Formula	Space group	Functional	Result
LaNi₂PtB	Imma, #74	r2SCAN, with faces that a learned potential relaxed and DFT didn't	energy of formation of a 5 nm nanocrystal based on surface slabs optimised with an ML potential instead of DFT -0.447 eV per atom
Cu₂HgSnS₄	I4̄2m, #121	DFT (r2SCAN)	magnetic moment 0.00 μ_B/atom